{"compound": "a-In–Ga–Zn–O with cation ratio In:Ga:Zn = 4:1:1", "system": "In atom (bonded to 6 O; 3.83 Å from the defect) at an O vacancy holding one H (charge -1; as H on metal; the missing O was bonded to 2 In, 1 Ga and 1 Zn; nearest metals Zn at 2.0 Å, In at 2.2 Å, In at 2.3 Å, Ga at 2.5 Å and Ga at 3.3 Å)", "method": "r2SCAN", "remark": "not checked against measurements; a learned potential made the glass; it may ionize in a larger cell; metals trap two of the electrons, and in HSE06 such forms are almost never as stable as charge +1; without the cell's charged background, about 0.2 eV higher per unit of positive charge; with the core hole its sign may differ", "In 1s binding energy shift without final-state effects, relative to the In average in the defect-free film [eV]": 0.51, "initial-state In 1s core-level shift (CLS) from the same atom's binding energy in the pristine structure [eV]": 0.00}
{"compound": "HfZrO4", "space_group": "Pc", "system": "interstitial O, net spin 1 μB at charge -1 and 0 μB at charge -2", "method": "DD-r²SCAN", "remark": "one charge is never the lowest (negative U)", "trap level E_t − E_v (-/2-) [eV]": 2.12, "trap depth E_c − E_t (-/2-) [eV]": 4.21}